r2SCAN run on Ta₁₆Cu₂Au₂AlGa₃ [I422] finished: density of states within about 0.4 eV of the Fermi level = 0.609 states/eV per atom
PBEsol run on Ni₂S₃ [R3̄] finished: volume = 14.4 Å³ per atom
PBEsol run on BaAgAlF6 [P312], at 6 GPa (remark: doubtful) finished: hole mass (harmonic mean over directions) = 6.384 m_e
HSE06+BSE run on CSe₂ [Pnma] finished: binding energy of the lowest direct exciton = 2.225 eV